Calculated properties

When MnRh2Ga (Fm-3m) is calculated with HSE12, the density of states within about 0.2 eV of the Fermi level is 0.195 states/eV per atom, the spin polarisation near the Fermi level is -22.80 % and the largest spin moment on one atom is 4.299 μB.

When ordered W$_{1.5}$Mo$_{0.5}$Co (Fmm2, no. 42) is calculated with optB88-vdW, the density of states within about 0.2 eV of the Fermi level is 0.924 states/eV per atom.

We ran HSE12s on Zr6N (P-31m) and found that its density of states within about 0.2 eV of the Fermi level is 0.587 states/eV per atom.

We ran DFT (PBEsol) on HfSnZr (I4mm, no. 107) (on the lattice of HfNbSn) and found that its density of states within about 0.2 eV of the Fermi level is 0.664 states/eV per atom, its mean Fermi velocity is 3.056 10⁵ m/s, its Drude plasma energy (mean over directions) is 2.900 eV, its Drude plasma energy (in the basal plane) is 2.510 eV, its Drude plasma energy (along c) is 3.554 eV and its resistivity times mean free path, ρλ (mean over directions) is 21.99 10⁻¹⁶ Ω m².

When Y2LuAlO (P4/mmm) (at 10 GPa) is calculated with MS0, the density of states within about 0.2 eV of the Fermi level is 0.521 states/eV per atom.

We ran HISS on Mo$_4$TaW$_3$ (Pmmm, no. 47) (remark: doubtful) and found that its density of states within about 0.2 eV of the Fermi level is 0.383 states/eV per atom.

We ran HSEsol+SOC on Ge$_2$RhZn$_3$Zr$_3$ (P$\bar{6}$2m, no. 189) and found that its density of states within about 0.2 eV of the Fermi level is 0.221 states/eV per atom.

When BaYZn (P4/mmm) is calculated with r2SCAN+SOC, the density of states within about 0.2 eV of the Fermi level is 1.120 states/eV per atom.

When P$_2$SeVY$_4$ (P2/m, no. 10) is calculated with r2SCAN meta-GGA, the density of states within about 0.2 eV of the Fermi level is 0.439 states/eV per atom, the spin polarisation near the Fermi level is 22.83 % and the largest spin moment on one atom is 3.334 μB.

We ran DFT-LDA on AgPd$_2$Sc (P4/mmm, no. 123) (on the lattice of ScPd2Cu) and found that its density of states within about 0.2 eV of the Fermi level is 0.246 states/eV per atom and its mean Fermi velocity is 2.905 10⁵ m/s.

We ran LAK on LaSi$_2$Zn$_2$ (P4/mmm, no. 123) (on the lattice of Mg2LaSi2) and found that its density of states within about 0.2 eV of the Fermi level is 0.270 states/eV per atom.

When TiPdPtGa (F-43m) is calculated with HSE12s, the density of states within about 0.2 eV of the Fermi level is 0.577 states/eV per atom and the mean Fermi velocity is 4.279 10⁵ m/s.

When AuPd (P$\bar{6}$m2, no. 187) is calculated with r2SCAN meta-GGA, the density of states within about 0.2 eV of the Fermi level is 0.582 states/eV per atom, the mean Fermi velocity is 5.523 10⁵ m/s, the Drude plasma energy (mean over directions) is 5.832 eV, the Drude plasma energy (in the basal plane) is 6.195 eV, the Drude plasma energy (along c) is 5.026 eV and the resistivity times mean free path, ρλ (mean over directions) is 9.475 10⁻¹⁶ Ω m².

We ran r2SCAN meta-GGA on Zr2WN (P63/mmc) and found that its density of states within about 0.2 eV of the Fermi level is 0.701 states/eV per atom.

We ran DFT (PBEsol) on B$_2$CaPt$_6$ (P6/mmm, no. 191) and found that its density of states within about 0.2 eV of the Fermi level is 0.288 states/eV per atom, its shear modulus (Hill average) is 43.70 GPa, its Young's modulus (Hill average) is 121.6 GPa, its elastic constant C11 is 279.3 GPa, its elastic constant C12 is 145.5 GPa and its elastic constant C13 is 104.3 GPa.

We ran DFT (PBEsol) on Co$_5$Mg (P$\bar{6}$2m, no. 189) (on the lattice of MgRh5) and found that its density of states within about 0.2 eV of the Fermi level is 1.448 states/eV per atom and its spin polarisation near the Fermi level is -78.52 %.

We ran r2SCAN meta-GGA on NbCoNiAl (F-43m) (at 4.5 GPa) and found that its density of states within about 0.2 eV of the Fermi level is 0.678 states/eV per atom, its mean Fermi velocity is 2.942 10⁵ m/s, its spin polarisation near the Fermi level is -53.63 % and its largest spin moment on one atom is 1.397 μB.

When In$_2$Ni (Fm$\bar{3}$m, no. 225) (+1% biaxial strain in the (001) plane) is calculated with vdW-DF3-opt1, the density of states within about 0.2 eV of the Fermi level is 0.440 states/eV per atom, the mean Fermi velocity is 9.727 10⁵ m/s, the energy relative to the unstrained cell is 1.934 meV/atom and the mean in-plane stress, positive in tension is 1.563 GPa.

We ran MS-B86bl on PdTa (P4/nmm, no. 129) (+0.8% uniaxial strain along [100]) and found that its density of states within about 0.2 eV of the Fermi level is 0.509 states/eV per atom, its mean Fermi velocity is 4.728 10⁵ m/s, its energy relative to the unstrained cell is 0.374 meV/atom and its uniaxial stress, positive in tension is 0.876 GPa.

When AuGa$_2$In (P4/mmm, no. 123) (on the lattice of AuInSn2) is calculated with HSE06 hybrid DFT, the density of states within about 0.2 eV of the Fermi level is 0.385 states/eV per atom.

We ran HSE06 hybrid DFT on AlCuMgNi (F$\bar{4}$3m, no. 216) and found that its density of states within about 0.2 eV of the Fermi level is 0.275 states/eV per atom, its mean Fermi velocity is 11.36 10⁵ m/s, its shear modulus (Hill average) is 55.67 GPa, its Young's modulus (Hill average) is 143.1 GPa, its elastic constant C11 is 153.3 GPa and its elastic constant C12 is 90.01 GPa.

When Mn3Ni (Pm-3m) is calculated with LAK (remark: doubtful: a missing or small moment may come from starting with too little spin, or none), the density of states within about 0.2 eV of the Fermi level is 1.143 states/eV per atom.

We ran DFT (PBEsol) on AlCuV (P4/nmm, no. 129) and found that its density of states within about 0.2 eV of the Fermi level is 0.498 states/eV per atom, its shear modulus (Hill average) is 80.68 GPa, its Young's modulus (Hill average) is 205.6 GPa, its elastic constant C11 is 218.4 GPa, its elastic constant C12 is 132.5 GPa and its elastic constant C13 is 106.5 GPa.

We ran r2SCAN meta-GGA on Hf$_2$O (P$\bar{3}$m1, no. 164) and found that its density of states within about 0.2 eV of the Fermi level is 0.214 states/eV per atom, its mean Fermi velocity is 7.117 10⁵ m/s, its shear modulus (Hill average) is 114.7 GPa, its Young's modulus (Hill average) is 287.1 GPa, its elastic constant C11 is 346.3 GPa and its elastic constant C12 is 111.2 GPa.

When AgCo$_2$Ni$_3$ (P4/mmm, no. 123) is calculated with MGGAC, the density of states within about 0.2 eV of the Fermi level is 0.863 states/eV per atom, the spin polarisation near the Fermi level is -68.43 % and the largest spin moment on one atom is 2.026 μB.

When PtTa (Pmma, no. 51) (-1% uniaxial strain along [001]) is calculated with HSE06 hybrid DFT, the density of states within about 0.2 eV of the Fermi level is 0.624 states/eV per atom, the mean Fermi velocity is 4.693 10⁵ m/s, the energy relative to the unstrained cell is 2.114 meV/atom and the uniaxial stress, positive in tension is -4.051 GPa.

When Al$_2$Co (Fm$\bar{3}$m, no. 225) (on the lattice of PtAl2) is calculated with DFT-LDA, the density of states within about 0.2 eV of the Fermi level is 0.704 states/eV per atom, the mean Fermi velocity is 5.244 10⁵ m/s and the largest spin moment on one atom is 0.000 μB.

When OsSiZr (P$\bar{6}$2m, no. 189) (on the lattice of ZrOsGe) is calculated with r2SCAN+SOC, the density of states within about 0.2 eV of the Fermi level is 0.459 states/eV per atom.

When MoNbS$_3$Se (P3m1, no. 156) (+0.75% uniaxial strain along [11-20]) is calculated with HSE06+D3(BJ), the density of states within about 0.2 eV of the Fermi level is 0.362 states/eV per atom, the energy relative to the unstrained cell is 0.638 meV/atom and the uniaxial stress, positive in tension is 1.483 GPa.

We ran HSEsol+SOC on GaSc$_3$Zn$_2$ (P$\bar{3}$m1, no. 164) (-0.8% biaxial strain in the (0001) plane) and found that its density of states within about 0.2 eV of the Fermi level is 0.496 states/eV per atom, its energy relative to the unstrained cell is 1.550 meV/atom and its mean in-plane stress, positive in tension is -1.866 GPa.

We ran r2SCAN meta-GGA on VTa2B2 (P4/mbm) (on the lattice of VMo2B2) and found that its density of states within about 0.2 eV of the Fermi level is 0.286 states/eV per atom.

We ran DFT (PBEsol) on CLa$_5$ (R$\bar{3}$m, no. 166) and found that its density of states within about 0.2 eV of the Fermi level is 1.111 states/eV per atom, its shear modulus (Hill average) is 14.45 GPa, its Young's modulus (Hill average) is 37.56 GPa, its elastic constant C11 is 71.24 GPa, its elastic constant C12 is 23.34 GPa and its elastic constant C13 is 10.96 GPa.